Simulation summary

formula & system & theory & remark & result \\
\hline
the gas-phase protolysis Ti(CH3)2Cp2 + N2H4 → Ti(NH2NH)(CH3)Cp2 + CH4 & - & transition-state theory with Eckart tunneling on ωB97M-V//ωB97X-D3(BJ) & this method missed its lab check on rates & log₁₀ reaction probability per collision (100 °C, high-pressure limit) -21.0; log₁₀ reaction probability per collision (200 °C, high-pressure limit) -18.0; log₁₀ reaction probability per collision (300 °C, high-pressure limit) -15.9; log₁₀ reaction probability per collision (400 °C, high-pressure limit) -14.4 \\
gas-phase proton-transfer reaction WOCl4 + CH3SH → WO(CH3S)Cl3 + HCl & - & transition-state theory with Eckart tunneling on ωB97M-V//ωB97X-D3(BJ) & this method missed its lab check on rates & log₁₀ reaction probability per collision (100 °C, high-pressure limit) -8.3; log₁₀ reaction probability per collision (200 °C, high-pressure limit) -7.6; log₁₀ reaction probability per collision (300 °C, high-pressure limit) -7.2; log₁₀ reaction probability per collision (400 °C, high-pressure limit) -6.8 \\
the gas-phase silylation Pt(CH3)2(cod) + SiHCl3 → Pt(SiCl3)(CH3)(cod) + CH4 & cod: 1,5-cyclooctadiene & transition-state theory with Eckart tunneling on ωB97M-V//ωB97X-D3(BJ) & not checked against measurements & log₁₀ reaction probability per collision (100 °C, high-pressure limit) -14.6; log₁₀ reaction probability per collision (200 °C, high-pressure limit) -12.9; log₁₀ reaction probability per collision (300 °C, high-pressure limit) -11.9; log₁₀ reaction probability per collision (400 °C, high-pressure limit) -11.1 \\
gas-phase protolysis Ru(EtCp)(dmpd) + HCOOH → Ru(HCOO)(dmpd) + EtCpH & EtCpH: 1-ethylcyclopentadiene, dmpd: 2,4-dimethylpentadienyl & transition-state theory with Eckart tunneling on ωB97M-V//ωB97X-D3(BJ) & this method missed its lab check on rates & log₁₀ reaction probability per collision (100 °C, high-pressure limit) -28.0; log₁₀ reaction probability per collision (200 °C, high-pressure limit) -23.3; log₁₀ reaction probability per collision (300 °C, high-pressure limit) -20.2; log₁₀ reaction probability per collision (400 °C, high-pressure limit) -18.0 \\
gas-phase reaction MoOF4 + Si(OCH3)(OSiH3)3 → Mo(OSi(OSiH3)3)(CH3O)F4 & second reactant: a molecular model of a methoxy group; surface modeled: silica & transition-state theory with Eckart tunneling on ωB97M-V//ωB97X-D3(BJ) (ωB97X-V for some structures) & not checked against measurements & log₁₀ reaction probability per collision (100 °C, high-pressure limit) -15.4; log₁₀ reaction probability per collision (200 °C, high-pressure limit) -13.7; log₁₀ reaction probability per collision (300 °C, high-pressure limit) -12.6; log₁₀ reaction probability per collision (400 °C, high-pressure limit) -11.8 \\
gas-phase protolysis Si(CH3)(N(CH3)2)(OCH3)2 + CH3OH → Si(N(CH3)2)(OCH3)3 + CH4 & - & transition-state theory with Eckart tunneling on ωB97M-V//ωB97X-D3(BJ) & this method missed its lab check on rates & log₁₀ reaction probability per collision (100 °C, high-pressure limit) -29.4; log₁₀ reaction probability per collision (200 °C, high-pressure limit) -24.8; log₁₀ reaction probability per collision (300 °C, high-pressure limit) -21.6; log₁₀ reaction probability per collision (400 °C, high-pressure limit) -19.3 \\
gas-phase proton-transfer reaction Ti(OH)F3 + H2O → Ti(OH)2F2 + HF & - & transition-state theory with Eckart tunneling on ωB97M-V//ωB97X-D3(BJ) & this method missed its lab check on rates & log₁₀ reaction probability per collision (100 °C, high-pressure limit) -10.0; log₁₀ reaction probability per collision (200 °C, high-pressure limit) -8.9; log₁₀ reaction probability per collision (300 °C, high-pressure limit) -8.2; log₁₀ reaction probability per collision (400 °C, high-pressure limit) -7.7 \\
gas-phase protolysis Pt(MeCp)(CH3)3 + HBr → Pt(MeCp)(CH3)2Br + CH4 & - & transition-state theory with Eckart tunneling on ωB97M-V//ωB97X-D3(BJ) & this method missed its lab check on rates & log₁₀ reaction probability per collision (100 °C, high-pressure limit) -17.4; log₁₀ reaction probability per collision (200 °C, high-pressure limit) -14.7; log₁₀ reaction probability per collision (300 °C, high-pressure limit) -12.9; log₁₀ reaction probability per collision (400 °C, high-pressure limit) -11.6 \\
the gas-phase protolysis Rh(Me-amd)(CO)2 + HCl → RhCl(CO)2 + HMe-amd & HMe-amd: N,N'-dimethylacetamidine, Me-amd: N,N'-dimethylacetamidinate & transition-state theory with Eckart tunneling on ωB97M-V//ωB97X-D3(BJ) & this method missed its lab check on rates; overstated, as the saddle lies below the reactants; the pair may be trapped as a complex & log₁₀ reaction probability per collision (200 °C, high-pressure limit) -2.6; log₁₀ reaction probability per collision (300 °C, high-pressure limit) -2.9 \\
gas-phase reaction Hf(N(CH3)2)3Cp + cyclo[NHSiH2NHSiH2] → Hf(NHSiH2NHSiH2(cyclo[CHCHCHCHCH]))(N(CH3)2)3 & second reactant: a molecular model of a silazane ring of two Si; surface modeled: silicon nitride & transition-state theory with Eckart tunneling on ωB97M-V//ωB97X-D3(BJ) & not checked against measurements; another of the model's groups binds in the highest saddle, which may lie too low; a structure keeps a stray imaginary mode; part of the path wasn't followed, so the barrier may be higher & log₁₀ reaction probability per collision (100 °C, high-pressure limit) -16.9; log₁₀ reaction probability per collision (200 °C, high-pressure limit) -14.9; log₁₀ reaction probability per collision (300 °C, high-pressure limit) -13.5; log₁₀ reaction probability per collision (400 °C, high-pressure limit) -12.5 \\
the gas-phase protolysis NiCp2 + CH3CH2OH → Ni(CH3CH2O)Cp + CpH & - & transition-state theory with Eckart tunneling on ωB97M-V//ωB97X-D3(BJ) & this method missed its lab check on rates & log₁₀ reaction probability per collision (100 °C, high-pressure limit) -18.3; log₁₀ reaction probability per collision (200 °C, high-pressure limit) -15.5; log₁₀ reaction probability per collision (300 °C, high-pressure limit) -13.6; log₁₀ reaction probability per collision (400 °C, high-pressure limit) -12.3 \\
the gas-phase ligand exchange Sc(Me-amd)Cp2 + BH3 → ScHCp2 + BH2N(C(CH3)(NCH3))(CH3) & Me-amd: N,N'-dimethylacetamidinate & transition-state theory with Eckart tunneling on ωB97M-V//ωB97X-D3(BJ) & not checked against measurements; the pair may be trapped as a complex & log₁₀ reaction probability per collision (100 °C, high-pressure limit) -12.3; log₁₀ reaction probability per collision (200 °C, high-pressure limit) -10.9; log₁₀ reaction probability per collision (300 °C, high-pressure limit) -10.0; log₁₀ reaction probability per collision (400 °C, high-pressure limit) -9.3 \\
gas-phase reaction MoO2(acac)2 + SiH(NH2)3 → MoH(O)2(acac) + Si(NH2)3(OC(CH3)(CHC(O)(CH3))) & second reactant: a molecular model of a hydride on nitride; surface modeled: silicon nitride; acac: acetylacetonate & transition-state theory with Eckart tunneling on ωB97M-V//ωB97X-D3(BJ) (ωB97X-V for some structures) & not checked against measurements; part of the path wasn't followed, so the barrier may be higher & log₁₀ reaction probability per collision (100 °C, high-pressure limit) -21.3; log₁₀ reaction probability per collision (200 °C, high-pressure limit) -18.2; log₁₀ reaction probability per collision (300 °C, high-pressure limit) -16.2; log₁₀ reaction probability per collision (400 °C, high-pressure limit) -14.7 \\
Zr(N(CH3)2)4 + Si2H6 → Zr(N(CH3)2)3(SiH3) + SiH3N(CH3)2 (silylation, gas phase) & - & transition-state theory with Eckart tunneling on ωB97M-V//ωB97X-D3(BJ) & not checked against measurements & log₁₀ reaction probability per collision (100 °C, high-pressure limit) -13.8; log₁₀ reaction probability per collision (200 °C, high-pressure limit) -12.4; log₁₀ reaction probability per collision (300 °C, high-pressure limit) -11.4; log₁₀ reaction probability per collision (400 °C, high-pressure limit) -10.7 \\
gas-phase proton-transfer reaction SiH2ClF + HF → SiH2F2 + HCl & - & transition-state theory with Eckart tunneling on ωB97M-V//ωB97X-D3(BJ) & this method missed its lab check on rates & log₁₀ reaction probability per collision (100 °C, high-pressure limit) -16.5; log₁₀ reaction probability per collision (200 °C, high-pressure limit) -13.9; log₁₀ reaction probability per collision (300 °C, high-pressure limit) -12.1; log₁₀ reaction probability per collision (400 °C, high-pressure limit) -10.9 \\
the gas-phase ligand exchange SiH2F2 + BH3 → SiH3F + BH2F & - & transition-state theory with Eckart tunneling on ωB97M-V//ωB97X-D3(BJ) & not checked against measurements & log₁₀ reaction probability per collision (100 °C, high-pressure limit) -11.0; log₁₀ reaction probability per collision (200 °C, high-pressure limit) -9.6; log₁₀ reaction probability per collision (300 °C, high-pressure limit) -8.6; log₁₀ reaction probability per collision (400 °C, high-pressure limit) -7.9 \\